Simulation summary

| Formula | Case | Functional | Remark | ⁶⁷Zn NQCC (C_Q) [MHz] |
|---|---|---|---|---|
| non-crystalline InGaZnO₄ | Zn atom (bonded to 5 O; to 4 O without the defect; 2.54 Å from the defect) at interstitial H (charge +1; as a hydroxyl; nearest metals Zn at 2.3 Å, Zn at 2.3 Å, Zn at 2.5 Å, In at 2.6 Å and Ga at 2.9 Å) | HSE06 on r2SCAN geometries | such values missed their lab check; a learned potential made the glass | 24.1 |
| amorphous In-Ga-Zn-O (In:Ga:Zn = 2:1:1) | Zn atom (bonded to 5 O; to 4 O without the defect; 2.35 Å from the defect) at interstitial H (charge +1; as a hydroxyl; nearest metals Zn at 2.3 Å, Ga at 2.4 Å, Zn at 2.9 Å, Zn at 3.0 Å and In at 3.0 Å) | LAK on r2SCAN geometries | such values missed their lab check; a learned potential made the glass; the structure isn't a minimum in HSE06 | 16.5 |